First-principles data

A V(Sn)^{×} center in zinc blende SnGe (32-atom supercell, Sn-rich conditions) was studied in PBE, where its formation energy equals 2.51 eV.
A V(Cd)^{×} center in trigonal CdZnO2 (No. 156) (relative to the pure elements, supercell of 36 atoms) was studied in PBEsol+D3(BJ) (remark: doubtful: it includes the strain energy of another functional's geometry), where its formation energy equals 5.25 eV.
Within RPBE, a neutral Sc-on-Ga antisite (site 1 of 6) in ScAlGa6O12 (P1) (40-atom cell, from the pure elements) (remark: doubtful: it includes the strain energy of another functional's geometry) is found to have a formation energy of -4.25 eV.
A H(i)^{×} center in monoclinic Ba3P4 (No. 9) (28-atom supercell, P-rich conditions) was studied in PBE, where its formation energy equals 0.65 eV.
Within r2SCAN, a V(Si)^{×} center (next to 4 Hf and 4 Si) in ZrSi2-type hafnium disilicide (30-atom supercell, Si-rich conditions) is found to have a formation energy of 1.49 eV.
A neutral Se-on-Te antisite in Pd2TeSe3 (Pc) (24-atom cell, from the pure elements) was studied in rev-vdW-DF2, where its formation energy equals 0.04 eV.
A V(As)^{×} center (site 2 of 3) in rhombohedral Ga4As3Sb (No. 160) (relative to the pure elements, supercell of 32 atoms) was studied in PBE, where its formation energy equals 2.71 eV.
A K(Mg)^{×} center in hexagonal K6MgO4 (No. 186) (relative to the pure elements, supercell of 44 atoms) was studied in r2SCAN, where its formation energy equals 5.13 eV.
A neutral Al vacancy in InAlN2 (P3m1) (36-atom cell, from the pure elements) was studied in PBEsol, where its formation energy equals 8.73 eV.
A V(N)^{×} center (next to 6 Sc) in cubic Sc3InN4 (No. 221) (relative to the pure elements, supercell of 32 atoms) was studied in r2SCAN, where its formation energy equals 4.51 eV.
Within r2SCAN+SOC, a P(i)^{×} center in orthorhombic TaNbP2 (No. 44) (relative to the pure elements, supercell of 32 atoms) (remark: doubtful: it includes the strain energy of another functional's geometry) is found to have a formation energy of 3.78 eV.
A C(N)^{×} center in rhombohedral Hf2Ti2C3N (No. 160) (relative to the pure elements, supercell of 32 atoms) was studied in LAK (remark: doubtful: it includes the strain energy of another functional's geometry), where its formation energy equals 1.94 eV.